Calculated properties

Task: estimate the DFT (r2SCAN) result for Al6InSb7 (space group R3m).
Answer: lowest optical-branch frequency at the BZ center (negative for an imaginary mode) 27.38 cm^-1

Q: What does DFT-PBEsol give for ordered Ga0.75Al0.25P0.25As0.75 (space group Pmm2) (+1% biaxial strain in the (001) plane)?
A: The lowest optical-branch frequency at the BZ center (negative for an imaginary mode) is 72.15 cm^-1.

Q: What does DFT-PBEsol give for Cu2ScLaO4 (space group P-3m1)?
A: The lowest optical-branch frequency at the BZ center (negative for an imaginary mode) is 35.68 cm^-1, the mean clamped-ion dielectric constant is 5.656, the zero-frequency electronic refractive index (directional average) is 2.378 and the birefringence n∥ − n⊥ relative to the optic axis is -0.117.

Q: What does DFT-PBEsol give for CdZn5S4Se2 (space group P3m1) (at 1 GPa)?
A: The lowest optical-branch frequency at the BZ center (negative for an imaginary mode) is 30.51 cm^-1, the mean clamped-ion dielectric constant is 6.563 and the zero-frequency electronic refractive index (directional average) is 2.562.

Q: What does DFT (LDA) give for Bi2STeBr2 (space group P3m1)?
A: The lowest optical-branch frequency at the BZ center (negative for an imaginary mode) is 22.67 cm^-1.

Q: What does DFT-PBEsol give for NaIO3 (space group P63)?
A: The lowest optical-branch frequency at the BZ center (negative for an imaginary mode) is 83.89 cm^-1, the lattice thermal conductivity at 300 K, averaged over x, y and z is 1.459 W/m-K, the κ_lat ⊥ c at 300 K is 1.488 W/m-K and the direction-averaged lattice contribution to the thermal conductivity at 300 K with every element isotopically pure is 1.460 W/m-K.

Q: What does DFT-PBEsol give for Sc6WO12 (space group R-3)?
A: The lowest optical-branch frequency at the BZ center (negative for an imaginary mode) is 132.9 cm^-1, the mean clamped-ion dielectric constant is 5.290, the zero-frequency electronic refractive index (directional average) is 2.300 and the birefringence n∥ − n⊥ relative to the optic axis is -0.054.

Task: estimate the PET-OMat-S (machine-learned potential) result for CdZn4SeTe4 (space group R3m).
Answer: lowest optical-branch frequency at the BZ center (negative for an imaginary mode) 24.93 cm^-1

Task: estimate the DFT (r2SCAN) result for GaMg3La4 (space group R-3m) (at 2 GPa).
Answer: lowest optical-branch frequency at the BZ center (negative for an imaginary mode) 65.59 cm^-1

Task: estimate the DFT-PBEsol result for VZnF6 (space group P312).
Answer: lowest optical-branch frequency at the BZ center (negative for an imaginary mode) 121.9 cm^-1

Task: estimate the DFT-PBEsol result for InGa5P3Bi3 (space group P3m1).
Answer: lowest optical-branch frequency at the BZ center (negative for an imaginary mode) 15.96 cm^-1

Q: What does DFT (r2SCAN) give for NiV3Hf2 (space group R-3m) (on the lattice of Ta2V3Ni)?
A: The lowest optical-branch frequency at the BZ center (negative for an imaginary mode) is 131.9 cm^-1.